DFT results

orthorhombic Br2Cl2GeNa2 in Cmmm, uniaxial [010] strain of +2% / DFT-r2SCAN / longest Br–neighbour distance in the first coordination sphere: 3.033 Å / mean transverse normal strain: -0.311 %
monoclinic Ag2Br6PbSn in Cm, biaxial ε∥ = -1%, (001) plane / DFT-r2SCAN / longest Br–neighbour distance in the first coordination sphere: 3.326 Å / strain perpendicular to the (001) plane: 1.105 %
orthorhombic BrCs2I3Pb in Immm, biaxial ε∥ = +1.6%, (001) plane / DFT-r2SCAN / longest Br–neighbour distance in the first coordination sphere: 3.014 Å / strain perpendicular to the (001) plane: -0.695 %
CsPbBr3 in Cmcm, +3.6% biaxial strain in the (010) plane / DFT-r2SCAN / longest Br–neighbour distance in the first coordination sphere: 3.075 Å / strain perpendicular to the (010) plane: -5.814 %
monoclinic ordered BBr0.5I2.5 in Pm, at a pressure of 6 GPa / HSE06+D3 / longest Br–neighbour distance in the first coordination sphere: 1.885 Å / dilatation ΔV/V: -35.05 %
monoclinic BrCd3I2P in Pm, uniaxial [010] strain of +0.75% / DFT-r2SCAN / longest Br–neighbour distance in the first coordination sphere: 2.864 Å / mean transverse normal strain: -0.266 %
monoclinic BrCl2Ga in C2/m, at a pressure of 4.5 GPa / r2SCAN+D3(BJ) / longest Br–neighbour distance in the first coordination sphere: 2.251 Å / dilatation ΔV/V: -20.07 %
monoclinic Al2BrClS2 in Cm, biaxial ε∥ = +2.4%, (010) plane / HSE06+D3 / longest Br–neighbour distance in the first coordination sphere: 2.241 Å / strain perpendicular to the (010) plane: -0.255 %